Calculated properties

With r2SCAN meta-GGA, we obtain for tetragonal Ni$_{4}$Rh$_{3}$ (space group #139) a heat of formation of 0.04 eV per atom.

Calculations on MgNiIrSn (space group I-4m2) with r2SCAN meta-GGA yield an occupation n_5p per Sn atom of 3.2 and a Sn 5p-band center vs. E$_{F}$ (occupied states) of -4.53 eV.

Calculations on triclinic Ba$_{4}$FePu$_{3}$O$_{12}$ (space group #2) with r²SCAN+U yield a Bader partial charge averaged over Ba sites of 1.58 e, a Bader partial charge averaged over Fe sites of 1.91 e, a Bader partial charge averaged over Pu sites of 2.43 e and a Bader partial charge averaged over O sites of -1.29 e.

With r2SCAN meta-GGA, we obtain for monoclinic Ca$_{3}$Zn$_{3}$Al (space group #12) a ρ × λ (worst axis) of 32.4 ×10⁻¹⁶ Ω m².

With r2SCAN meta-GGA, we obtain for hexagonal PuAu$_{2}$Zn$_{3}$ (space group #191) a volume-normalised absorption cross-section of a small spherical particle in water over 400–700 nm of 22 μm²/μm³ and a volume-normalised absorption cross-section of a small spherical particle in water over 700–1350 nm of 4.2 μm²/μm³.

Calculations on hexagonal Sc$_{2}$Co$_{3}$Al (space group #194) with r2SCAN meta-GGA yield a CIELAB lightness L* of 80, a CIELAB red-green coordinate a* of 1, a b* (CIELAB color) of -3 and a metric chroma C*$_{ab}$ of 3.

Calculations on monoclinic IrAsTe (space group #14) with r2SCAN meta-GGA yield a hole mass along an axis tilted 11° from [101] of 0.23 m_0, a hole mass along an axis tilted 11° from [10$\bar{1}$] of 0.28 m_0 and a hole effective mass along the b axis of 0.75 m_0.

With r2SCAN meta-GGA, we obtain for rhombohedral PbTi$_{4}$S$_{8}$ (space group #166) a density of states at the Fermi level with spin-orbit coupling of 0.49 per eV per atom.

With r2SCAN meta-GGA, we obtain for orthorhombic VRuIr$_{2}$ (space group #40) a density of states at the Fermi level with spin-orbit coupling of 0.74 per eV per atom and an atomisation energy per atom including spin-orbit effects of 6.32 eV per atom.

With r²SCAN+rVV10 shifted to the HSE06 gap, we obtain for rhombohedral Tl(IO$_{3}$)$_{3}$ (thallium(III) iodate) (space group #148) a static index of refraction (electronic only) of 2.10, an electronic dielectric constant of 4.42, a refractive index at 589 nm of 2.18, a long-wavelength refractive-index anisotropy of 0.100, a Δn at 589 nm of 0.124 and an Abbe's number of 19.

Calculations on orthorhombic RbMgAuS$_{2}$ (space group #67) with r²SCAN+rVV10 yield an electron effective mass along c of 0.37 m_0, an electron effective mass along b of 0.47 m_0 and an electron effective mass m$_{e}$* along the a direction of 0.48 m_0.

Calculations on Cs4RbAu2H (space group C2/m) with r2SCAN meta-GGA yield an EFG tensor eigenvalue V$_{zz}$ for Rb of 2.27 ×10²¹ V/m², a quadrupole asymmetry parameter for rubidium of 0.02, a size of the Rb NMR quadrupolar coupling C$_{Q}$ of 7.32 MHz, a highest ν$_{NQR}$(Rb) of 3.66 MHz and an EFG tensor eigenvalue V$_{zz}$ for H of 0.02 ×10²¹ V/m².

With r²SCAN+rVV10, we obtain for triclinic CsS$_{3}$ (space group #2) a conduction-band effective mass at 13° from the a axis of 1.2 m_0, an electron effective mass at 13° from c* of 2.6 m_0 and an electron effective mass at 3° from the normal to the ac plane of 22 m_0.

With r2SCAN meta-GGA, we obtain for triclinic V$_{2}$Ni$_{4}$Pt$_{3}$ (space group #2) a magnetization M of 0.11 μ_B/atom.

Calculations on tetragonal La$_{2}$Zn$_{7}$In (space group #115) with r2SCAN meta-GGA yield a ρ × λ (worst axis) of 19.0 ×10⁻¹⁶ Ω m².

With r2SCAN meta-GGA, we obtain for tetragonal NbAuGa$_{2}$ (space group #123) a C11 of 220 GPa, a C12 of 137 GPa, a C13 of 109 GPa, a C33 of 222 GPa, a C44 of 46.4 GPa and a C66 of 95.2 GPa.

With r²SCAN+rVV10, we obtain for monoclinic CdSn$_{2}$O$_{2}$BrCl (space group #8) a d$_{NN}$(Sn–O) of 2.15 Å, a d$_{NN}$(Cd–O) of 2.26 Å, a d$_{NN}$(Cd–Cl) of 2.62 Å and a d$_{NN}$(Cd–Br) of 2.76 Å.

Calculations on monoclinic CuMgMn$_{3}$O$_{8}$ (space group #8) with r²SCAN+U yield an occupation n_3d per Cu atom of 9.2, a DOS-weighted average of E − E$_{VBM}$ over occupied Cu 3d states of -3.71 eV, an occupation n_3d per Mn atom of 4.8, a DOS-weighted average of E − E$_{VBM}$ over occupied Mn 3d states of -4.92 eV, an occupation n_2p per O atom of 5.0 and a DOS-weighted average of E − E$_{VBM}$ over occupied O 2p states of -3.93 eV.

Calculations on CsMo3Br3Cl4 (space group P-31c) with r²SCAN+U+rVV10 yield a heat of formation of -0.99 eV per atom.

With r2SCAN meta-GGA, we obtain for UNa2S3 (space group C2/m) a Pugh ratio (K/G) of 1.62, a speed of sound (longitudinal) of 4.04 km s⁻¹, a shear-wave speed c$_{s}$ of 2.35 km s⁻¹, a Debye-averaged speed of sound of 2.61 km s⁻¹, a characteristic Debye temperature Θ of 272 K and a lower limit of lattice thermal conductivity of 0.60 W m⁻¹ K⁻¹.

Calculations on CsScP2Se2S5 (space group C2) with r²SCAN+rVV10 shifted to the HSE06 gap yield a calculated absorption onset energy minus bandgap of 0.33 eV, an optical absorption edge at 10 μm⁻¹ (direct transitions only) of 3.72 eV, a direct contribution to the absorption coefficient at 589 nm of 0.00 per μm and a photovoltaic efficiency limit of a 0.5 μm film from direct optical transitions of 5.5 %.

Calculations on trigonal EuMgCdP$_{2}$ (space group #156) with HSE06 hybrid DFT yield a calculated lowest direct bandgap of 1.38 eV.

Calculations on tetragonal LaOBr (lanthanum oxybromide) (space group #129) with r2SCAN meta-GGA yield an electron effective mass of 0.88 m_0.

With r2SCAN meta-GGA, we obtain for trigonal Ce$_{2}$AgO$_{2}$S$_{2}$ (space group #164) an average volume per atom of 21.5 Å³ per atom.